ScSbTe$_3$(010) surface (space group Pnma, #62) (8.4 Å thick film) was studied in HSE, where its calculated VBM–CBM gap equals 1.38 eV.
Within HISS, CdSn$_7$O$_8$ (space group P4mm, #99) is found to have a density of electronic states g(E) within roughly 0.4 eV on either side of the Fermi level of 0.098 states/eV per atom.
A neutral In-on-Sc antisite in Sc$_3$Pd$_2$In$_3$ (space group P$\bar{6}$2m, #189) (vs. pure elements, 24 atoms/cell) was studied in GGA-PBEsol, where its energy of formation equals 1.40 eV.
Within HSE, Bi substituting for Ge in a sheet of Ge2AlTaO6 (1 in 6) (remark: doubtful: it includes the strain energy of another functional's geometry) is found to have a substitution energy of 2.21 eV.
Mo$_8$Rh$_4$Al$_3$Ni (space group I4/mmm, #139) was studied in HSE, where its calculated VBM–CBM gap equals 0.00 eV.
Within GGA-PBEsol, the (100) surface of Sr3As2 (space group Immm) (9.1 Å film) is found to have a surface energy per unit area of 0.73 J/m2.
Ca$_2$BN$_2$F (space group Pnma, #62) was studied in GGA-PBEsol, where its calculated max. energy gap near E$_F$ equals 2.932 eV and its calculated gap between the highest occupied and lowest unoccupied levels equals 2.932 eV.
BaSeS (space group Cmcm, #63) was studied in r²SCAN+D3(BJ), where its V/N equals 30.3 Å³/atom.
Ca2Sn2AsP (space group P4mm) was studied in GGA-PBEsol, where its V/N equals 25.6 Å³/atom.
Within HSE, ordered Hf$_{0.75}$Ti$_{0.25}$P(11$\bar{2}$0) surface (space group P3m1, #156) (3.6 Å thick film) (remark: doubtful: it includes the strain energy of another functional's geometry) is found to have a surface energy per unit area of 1.33 J/m2.
Ti substituting for Si in orthorhombic BeSiN2 (space group Pna21) (1 in 8) was studied in HSE, where its calculated max. energy gap near E$_F$ equals 5.205 eV and its calculated gap between the highest occupied and lowest unoccupied levels equals 5.205 eV.
Within mTASK, ordered Cd$_{0.2}$Hg$_{0.2}$Mg$_{0.3}$Zn$_{0.3}$Se (space group Pm, #6) is found to have a strong-absorption edge at α = 10 × 10⁴ cm⁻¹ of 3.572 eV, a reflectance (589 nm) of 18.06 %, an index of refraction at 589 nm of 2.451, an Im(ñ) at 589 nm of 0.234 and an index of refraction at 193 nm of 2.399.
Within r²SCAN, a neutral Ga vacancy in BaPt2Ga2 (space group I4/mmm) (25-atom cell) is found to have a density of electronic states g(E) within roughly 0.4 eV on either side of the Fermi level of 0.480 states/eV per atom.
The (11-20) surface of rhombohedral BaBiO3 (space group R-3) (6.2 Å film) was studied in HSE, where its average nearest-neighbor distance equals 2.155 Å, its film thickness (nucleus to nucleus) equals 5.310 Å and its smallest interatomic separation equals 2.004 Å.
Pb substituting for Sb in RbLi2SbBr6 (space group R-3) (1 in 4) was studied in HSE, where its substitution energy equals 0.17 eV.
MgLu$_2$TiO$_6$ (space group P2$_1$/c, #14) was studied in GGA-PBEsol, where its polycrystalline shear wave velocity equals 3.434 km/s and its Debye temperature Θ$_D$ from the average sound velocity equals 514.2 K.